| formula | case | functional | remark | reactive adsorption energy from the gas (negative if exothermic) [eV] |
|---|---|---|---|---|
| NF3 on the fully Si–H terminated Si(111) surface | coverage 0.87 per nm², reacted: split into NF2 (on Si) and F (on Si), 1 F-N bond opened | HSE06-D3//r2SCAN+rVV10 | not checked against measurements; other products may be lower | -2.23 |
| NF3 adsorbed on the chlorine-terminated Si0.5Ge0.5(100) surface with a (2×1) dimer reconstruction and a single Cl on each dimer atom | coverage 0.82 per nm², reacted: split into NF (on Ge and Si), F (on Si) and F (on Ge), 2 F-N bonds opened | HSE06-D3//r2SCAN+rVV10 | not checked against measurements; one random arrangement of the alloy; other products may be lower | -4.73 |
| AlCl3 adsorbed on fluorinated rutile SnO2(110), with 4.7 terminal F and 4.7 bridging F per nm² | coverage 0.78 per nm², reacted: split into AlFCl2 (with F from the surface, on F) and Cl (on Sn), 1 Al-Cl bond opened | HSE06-D3//r2SCAN+rVV10 | not checked against measurements; depends on the slab's thickness; counts from the monomer, though the vapour can be largely dimers; other products may be lower | -1.93 |
| OH on the diamond (100) (2×1) reconstructed surface with each dimer atom capped by one H | coverage 0.99 per nm², reacted: OH2 (with H from the surface, unbound) | RPBE-D3//r2SCAN+rVV10 | not checked against measurements | -0.98 |
| HCl adsorbed on hydroxylated monoclinic HfO2(001), with 7.6 bridging OH per nm² | coverage 0.95 per nm², reacted: split into Cl (on Hf) and H (on O), 1 Cl-H bond opened | HSE06-D3//r2SCAN+rVV10 | not checked against measurements; other products may be lower | -1.64 |
| RuCp2 adsorbed on bare NiSi(010), in the setting Pnma, whose b is the shortest axis | coverage 0.89 per nm², reacted: 2 of its C on 1 Si, its Ru on 1 Si, rearranged, and in the adsorbate 1 Ru-C and 1 C-H bonds opened and 1 Ru-H bond formed | r2SCAN+rVV10 | not checked against measurements; the thin slab distorts; the surface is metastable, as it has a lower form; other products may be lower | -1.81 |
| iPrOH adsorbed on bare TiN(111), ending in Ti | coverage 1.08 per nm², reacted: split into C3H7O (on Ti) and H (on Ti), 1 O-H bond opened | r2SCAN+rVV10 | this method missed its lab check; the slab's magnetism is unchecked; the slab's magnetism is probably much exaggerated; other products may be lower | -4.44 |
| SiPh(OMe)3 adsorbed on dried amorphous SiO2, with strained, exposed Si and 1.4 free OH per nm² | coverage 0.69 per nm², reacted: split into SiC8H11O2 (on O) and CH3O (on Si), 1 Si-O bond opened | r2SCAN+rVV10 | this method missed its lab check; one small patch, and a learned potential made the glass; the surface is metastable, as it has a lower form; other products may be lower | -2.23 |
| MeSO3H adsorbed on amorphous Al2O3 with 7.2 OH per nm² | coverage 0.90 per nm², reacted: split into CH3SO3 (on Al) and H (on O), 1 O-H bond opened | RPBE-D3//r2SCAN+rVV10 | not checked against measurements; one small patch, and a learned potential made the glass; the surface is metastable, as it has a lower form; other products may be lower | -1.89 |
| EtSH adsorbed on hydroxylated hexagonal La2O3(0001), with 10.0 OH per nm² | coverage 0.83 per nm², reacted: split into C2H5S (on La) and H (on O), 1 S-H bond opened | HSE06-D3//r2SCAN+rVV10 | not checked against measurements; one of several forms of this termination; the surface is metastable, as it has a lower form; other products may be lower | -1.41 |
| acetylacetone (enol) adsorbed on hydroxylated wurtzite ZnO(10-10), with 3.0 terminal OH, 3.0 bridging OH and 3.0 H2O per nm² | coverage 0.75 per nm², reacted: split into C5H7O2 (on Zn) and H (on O), 1 O-H bond opened | ωB97M-V//r2SCAN+rVV10 | not checked against measurements; other products may be lower | -0.90 |
| ClF3 adsorbed on Cl-terminated Ge(100)-(2×1) with one Cl per dimer atom | coverage 0.78 per nm², reacted: split into Cl (on Ge) and 3 × F (on Ge), 3 Cl-F bonds opened | rev-vdW-DF2//r2SCAN+rVV10 | not checked against measurements; other products may be lower | -7.02 |
| AlMe2Cl adsorbed on bare monoclinic ZrO2(001) | coverage 0.93 per nm², reacted: split into AlC2H6 (on O) and Cl (on Zr), 1 Al-Cl bond opened | ωB97M-V//r2SCAN+rVV10 | not checked against measurements; counts from the monomer, though the vapour can be largely dimers; the surface is metastable, as it has a lower form; other products may be lower | -4.15 |
| SF6 adsorbate on a clean CoSi2(111) substrate ending in a Si/Co/Si trilayer | coverage 0.91 per nm², reacted: split into SF3 (on Co) and 3 × F (on Si), 3 S-F bonds opened | vdW-DF2 | not checked against measurements; other products may be lower | -5.67 |
| O3 adsorbed on Ir(111)-(2×2)-O with 0.25 ML O in fcc hollows | coverage 0.98 per nm², reacted: split into O2 (on Ir) and O (on Ir), 1 O-O bond opened | vdW-DF2 | not checked against measurements; other products may be lower | -3.78 |
| AlMe3 adsorbed on amorphous InGaZnO4 with 6.9 OH per nm² | coverage 0.86 per nm², reacted: split into AlC2H6 (on O) and CH3 (on Ga), 1 Al-C bond opened | rev-vdW-DF2//r2SCAN+rVV10 | not checked against measurements; one small patch, and a learned potential made the glass; counts from the monomer, though the vapour can be largely dimers; the surface is metastable, as it has a lower form; other products may be lower | -2.58 |